DFT results

At the DFT (PBEsol) level, Sn2GeSi5 (No. 35) (remark: doubtful: the gap is so narrow that the bands may be inverted) shows an electron band mass of 0.36 m₀.

At the DFT (r2SCAN) level, TaAlO4 (No. 36) (at 10 GPa) shows a mass density of 6.742 g/cm³, a nearest-neighbor distance averaged over all atoms of 1.817 Å and a mean distance d_avg of the 7 nearest atoms from the Al site of 2.167 Å. When TaAlO4 (alumotantite, Pbcn) at ambient pressure is measured, the density is 7.47 g/cm³.

According to DFT (PBEsol), Ni5Fe2 (No. 166) has an enthalpy of formation of 0.02 eV atom⁻¹.

At the DFT (PBE) level, AlGaSb2 (No. 115) shows a mass density of 4.685 g/cm³, a nearest-neighbor distance averaged over all atoms of 2.695 Å, a lattice parameter a of 4.408 Å, a c lattice constant of 6.206 Å and a mean distance d_avg of the 4 nearest atoms from the Sb site of 2.695 Å.

At the DFT-LDA level, PdCo3Fe4 (No. 229) shows an enthalpy of formation of 0.15 eV atom⁻¹.

According to DFT (PBEsol), BaSe3 (No. 113) (-3% uniaxial strain along [100]) has a lowest zone-center optical phonon frequency (negative if imaginary) of 60.24 cm-1.

At the PBE+D3(BJ) level, A-La2O3 (+3% biaxial strain in the (0001) plane) shows a theoretical Eg (direct) of 3.979 eV. In experiments on La2O3 (C-form, Ia-3), the optical gap is 5.6 eV (film, onset of strong absorption, UV absorption edge).

According to PBE+U, MnInF4 (No. 140) has a volume of 16.2 Å³ per atom.

According to DFT (PBEsol), B4SbP3 (No. 215) has a K0 of 148 GPa.

At the DFT-LDA level, In2PI (No. 187) shows a volume of 35.5 Å³ per atom.

According to DFT (PBEsol), Sr2NbTiO6 (P4/mmm) (-1.5% biaxial strain in the (001) plane) has a lattice parameter a of 3.903 Å, a c lattice constant of 7.980 Å, a mass density of 5.628 g/cm³, a nearest-neighbor distance averaged over all atoms of 2.107 Å, a shortest Sr nearest-neighbour distance of 2.701 Å and a longest Sr–X distance (X = first-shell neighbor) of 2.883 Å.

At the SevenNet-0 (machine-learned potential) level, ZrCdMgGeO6 (No. 146) shows an enthalpy of formation of -2.24 eV atom⁻¹.